DFT results

At the strained cells' stresses (r2SCAN+rVV10) level, Pb3Te2Se in P-3m1 (temperature: 900, bands: hse06, carriers: electrons, doping: 19) shows a longitudinal modulus, as AMSET was given it of 85 GPa.

According to a fit to the RPA's screening (on r2SCAN's bands), CsAgTe in P63/mmc has an inverse range of the screening of 1.14 Å⁻¹.